Computed values

* Sc$_2$InAl$_3$N$_6$ [#157]: PBEsol (remark: without LO-TO splitting) highest optical phonon frequency at Γ 691 cm^-1